DFT results

Calculations on K2GeAs2 (Ibam, No. 72) with G0W0 from r2SCAN yield a computed G0W0 band gap of 1.97 eV.
Calculations on Na2ZnSiO4 (Pc) with G0W0 from r2SCAN yield a computed G0W0 band gap of 6.51 eV.